m-hafnia, H-F pair (H$_{\mathrm{i}}$–F$_{\mathrm{i}}$), total magnetic moment 1 μB for q = -1 and 0 μB for q = -2, metastable configuration at q = -2 by DFT (r2SCAN) (remark: one charge is never the lowest (negative U); the pair isn't bound at some charges; one charge would lose its carrier to a band; from an extrapolated curve; such barriers missed their lab check, and real ones can be far lower) -> ΔE$_{b}$ for e⁻ capture (Marcus), initial charge state -1 0.32 eV